Ni₄ZnO₈ (R-3m) was studied in r2SCAN-L, where its computed band gap equals 0.00 eV.
TiCo3CuAl (Amm2) was studied in SOGGA, where its magnetic moment per atom equals 0.23 μB per atom.
NiTi₂Te₄ (C2/m) was studied in optB88-vdW (remark: doubtful: it includes the strain energy of another functional's geometry), where its ΔEf equals -0.58 eV per atom.
Within EV93, Pb2Zn2SeTe3 (P-4m2) (at 3 GPa) (remark: doubtful: so small a gap may close between the k-points) is found to have an onset energy of strong light absorption (abs. coeff. 10/μm) of 1.875 eV, a reflectivity R(λ = 589 nm) of 38.30 %, a real part of the complex refractive index at 589 nm of 3.969, an Im(ñ) at 589 nm of 1.020, a real part of the complex refractive index at 193 nm of 1.465 and an Im(ñ) at 193 nm of 1.811.
MnFe₄Pt₃Pd₄ (Pmmm) was studied in PBEsol (remark: not the ground state), where its magnetic moment per atom equals 1.51 μB per atom.
NbWMn₂ (Pm-3m) was studied in MACE-MPA-0 (machine-learned potential), where its bulk modulus B equals 256 GPa.
Within r2SCAN, W₂RuCo₂Si₄ (P3m1) is found to have a V/N of 14.4 Å^3/atom.
Cu₂CdGeS₃Se (Cm) was studied in PET-OMat-S (machine-learned potential), where its isotropic shear modulus μ (Hill approximation) equals 25.39 GPa, its E_VRH equals 67.38 GPa, its νH equals 0.327, its polycrystalline longitudinal sound velocity equals 4.537 km/s, its transverse sound velocity vt of the polycrystalline aggregate equals 2.302 km/s and its Debye temperature ΘD from the average sound velocity equals 278.0 K.
Zn₃STe₂ (Imm2) was studied in Stillinger-Weber (force field), where its bulk modulus B equals 84 GPa.
CoNi₂Ga (P4/mmm) was studied in LDA, where its lowest zone-center optical phonon frequency (negative if imaginary) equals 168.0 1/cm.
HfZrSn₂S₈ (C2/m) (+1.2% isotropic strain within the (001) plane) was studied in GLLB-SC, where its computed band gap equals 1.20 eV.
CaZnGe₂O₆ (R-3) was studied in mTASK, where its effective mass of electrons equals 0.45 m0.
ZrSiC₂ (P3m1) was studied in PBEsol, where its hole effective mass (harmonic mean over directions) equals 0.262 m0.
Within optPBE-vdW, RhAuCu₄ (Pmmm) (+3% biaxial strain parallel to (001), zero out-of-plane strain) is found to have a DOS within ~0.2 eV of EF of 0.755 states/eV per atom.
delafossite ScCuO2 (R-3m) was studied in LDA (remark: doubtful), where its hole effective mass (harmonic mean over directions) equals 0.951 m0.
Ti₆ZnBi₂ (P-62m) was studied in r2SCAN, where its V/N equals 18.9 Å^3/atom.
MnAl₂B₂ (P4/mbm) was studied in PBEsol, where its DOS within ~0.2 eV of EF equals 0.553 states/eV per atom, its spin polarization ratio near the Fermi energy equals -27.13 %, its isotropic shear modulus μ (Hill approximation) equals 131.1 GPa, its E_VRH equals 323.5 GPa, its elastic stiffness c11 equals 430.1 GPa and its elastic stiffness c12 equals 106.5 GPa.
Cr₂Ir (Cmcm) (+3% isotropic strain within the (001) plane) was studied in r2SCAN, where its V/N equals 13.0 Å^3/atom.
C6H12AgN2O8 (P-1) (at 2 GPa) was studied in LDA, where its computed band gap equals 0.00 eV.
Within vdW-DF-cx, FeAlSn (I4mm) (+2.25% biaxial strain parallel to (001), zero out-of-plane strain) is found to have a DOS within ~0.2 eV of EF of 0.196 states/eV per atom, an average vF of 5.939 10⁵ m/s, a spin polarization ratio near the Fermi energy of 93.61 % and a max. atomic spin moment ms of 1.201 μ_B.
CaBeSbH (P3m1) was studied in HSEsol, where its V/N equals 16.8 Å^3/atom.
Ni3AuC (Pm-3m) was studied in WC, where its DOS within ~0.2 eV of EF equals 1.044 states/eV per atom and its max. atomic spin moment ms equals 0.000 μ_B.
Within HSEsol, Sc₂CI₂ (R-3m) (C2/m starting geometry) (remark: doubtful: it includes the strain energy of another functional's geometry) is found to have a relative energy vs. the P-3m1 polymorph of -0.88 meV/atom.
Au₃NbTe₄ (Ima2) was studied in revTPSS (remark: doubtful: it includes the strain energy of another functional's geometry), where its ΔEf equals -0.01 eV per atom.